Calculated properties

[PBE] orthorhombic Fe-Ni compound Fe2Ni3 (Immm): DOS near EF (about ±0.4 eV) = 0.921 states/eV per atom, electron spin polarization in an energy window around EF = -53.75 %, largest on-site spin moment = 2.683 μ_B
[PBEsol] hcp Mg, substitutional Li, 1 in 36: DOS near EF (about ±0.4 eV) = 0.391 states/eV per atom
[PBEsol] Pt (Fm-3m), Zn substituting for Pt, 1 in 27: DOS near EF (about ±0.4 eV) = 1.330 states/eV per atom
[PBEsol] cubic vanadium nickel silicide VNiSi (F-43m), neutral vanadium vacancy, 24-atom cell (remark: doubtful): DOS near EF (about ±0.4 eV) = 0.650 states/eV per atom, electron spin polarization in an energy window around EF = 26.78 %
[optB86b-vdW] orthorhombic Au-Cu compound Au3Cu (Cmmm): DOS near EF (about ±0.4 eV) = 0.282 states/eV per atom
[LDA] trigonal Si2CGe (P3m1), neutral C vacancy (site 1 of 2), 32-atom cell (remark: doubtful): DOS near EF (about ±0.4 eV) = 0.205 states/eV per atom
[PBE] tetragonal Fe-Co-Ni compound Fe3Co2Ni (P4/mmm), Pt-for-Ni substitution, 25% Pt: DOS near EF (about ±0.4 eV) = 0.885 states/eV per atom, electron spin polarization in an energy window around EF = -59.50 %, total magnetic moment per cell = 48.58 μ_B, largest on-site spin moment = 2.778 μ_B
[PBEsol] orthorhombic tungsten molybdenum sulfide W2MoS9 (Cmmm): DOS near EF (about ±0.4 eV) = 0.572 states/eV per atom